Calculated properties

| Crystal | System | Functional | Remark | Result |
|---|---|---|---|---|
| Ge-doped 4H-SiC (P6₃mc, 1.56% of Si sites substituted, 7.6×10²⁰ cm⁻³) | periodic array of neutral dopants, site beside 4 C (hexagonal), at the undoped r2SCAN lattice, site symmetry 3m, no spin-orbit coupling | HSE06 on r2SCAN geometries | not checked against measurements; another form is close in energy, and other methods may prefer it | ratio of doped to pristine conduction band velocity where EF would lie with one electron per dopant, corrected for the array's zone folding 1; spectral weight of the unfolded conduction band at the level corresponding to one electron per dopant 99 %; projection of the conduction band onto Ge atoms at the Fermi energy for one electron per dopant atom 1.2 %; projected weight of the undoped conduction band on the atom to be replaced, at the level one electron per dopant would reach 1.1 % |
| Nb-doped ZnO (P63mc, 6.25% of Zn sites substituted, 2.6×10²¹ cm⁻³) | periodic array of neutral dopants, at the undoped r2SCAN lattice, no spin-orbit coupling | TASK on r2SCAN geometries | not checked against measurements | relative band velocity at EF (doped/undoped, with the dopant-array band-folding correction) 0.96; unfolded-band spectral weight at kF 91 %; fraction of the band's weight on niobium at the Fermi surface 4.6 %; contribution of the replaced host atom to the band at the Fermi surface before doping 2.7 % |
| InGaZnO4:Ta (R3m, 25% substitution on the Zn site, [Ta] = 3.1×10²¹ cm⁻³) | crystal with Ga and Zn in separate layers, periodic array of neutral dopants, at the undoped r2SCAN lattice, site symmetry m, no spin-orbit coupling | DFT (r2SCAN) | not checked against measurements; another form is close in energy, and other methods may prefer it | relative band velocity at EF (doped/undoped, with the dopant-array band-folding correction) 0.96; unfolded-band spectral weight at kF 82 %; fraction of the band's weight on tantalum at the Fermi surface 6.7 %; contribution of the replaced host atom to the band at the Fermi surface before doping 1.9 % |
| InGaZnO4:Sb (R3m, 11.1% substitution on the Zn site, [Sb] = 1.4×10²¹ cm⁻³) | crystal with Ga and Zn in separate layers, periodic array of neutral dopants, at the undoped r2SCAN lattice, no spin-orbit coupling | HSE06 on r2SCAN geometries | not checked against measurements | relative band velocity at EF (doped/undoped, with the dopant-array band-folding correction) 0.93; unfolded-band spectral weight at kF 82 %; fraction of the band's weight on antimony at the Fermi surface 3.7 %; contribution of the replaced host atom to the band at the Fermi surface before doping 0.9 % |